First-principles data

* LiCaPb2 (F-43m), on the lattice of LiCaIn2: r2SCAN N(E) within ~0.2 eV of EF 0.358 states/eV per atom, mean Fermi speed 6.508 10⁵ m/s
* MoSSe, nanosheet, +0.75% uniaxial strain in its plane, at right angles to a shortest lattice vector: Stillinger-Weber (force field) total energy per atom referenced to zero strain 0.500 meV atom⁻¹, uniaxial stress (tension positive) 0.717 N/m
* cubic SrTiO3, +2.4% biaxial strain in the (110) plane: PBE total energy per atom referenced to zero strain 14.03 meV atom⁻¹, average of the two in-plane principal stresses (tension taken as positive) 7.651 GPa
* ordered Sc0.25Al0.75N (Pm-3m): GW (G0W0@PBE) computed Eg^dir 3.549 eV
* Hf2Zr2C3As (R-3m): PBE N(E) within ~0.2 eV of EF 0.199 states/eV per atom
* ordered AlSb0.5As0.5 (P-4m2): PBEsol heat of formation -0.2 eV per atom
* Mg3ZnSe4 (C2/m): PBEsol bulk modulus 69 GPa
* Sc3Ga2AlN6 (Cm), at 8 GPa: PBE atomic volume 12 A^3/atom
* delafossite AgTaN2 (R-3m), -0.5% biaxial strain in the (11-20) plane: PET-MAD-S 1.6 (machine-learned potential) total energy per atom referenced to zero strain 0.887 meV atom⁻¹, average of the two in-plane principal stresses (tension taken as positive) -2.117 GPa
* HfWSi2 (P4/mmm): PW91 N(E) within ~0.2 eV of EF 0.616 states/eV per atom, mean Fermi speed 3.880 10⁵ m/s
* Ni3WO6 (R3): r2SCAN total magnetic moment per atom 0.2 μB per atom
* antiperovskite ZnCo3C: MACE-MPA-0 (machine-learned potential) speed of sound (longitudinal, polycrystalline) 6.325 km/s, speed of sound (shear waves, polycrystal) 3.363 km/s, Debye temperature from elastic constants 512.3 K
* CuAuTe (Cmcm): HSE06 computed band gap 0.0 eV
* Mo2Se3Te (Pmm2): PBE+D3(BJ) hole effective mass (harmonic mean over directions) 1.120 m_e
* TaSiGe2 (P3m1): MACE-MPA-0 (machine-learned potential) (remark: doubtful: it relaxed to a cell whose proportions differ from the given one's by over 8%; without LO-TO splitting) highest phonon wavenumber at q = 0 (without LO–TO splitting) 397 1/cm
* ErCo6Ge6 (P6/mmm): PBE atomic volume 14 A^3/atom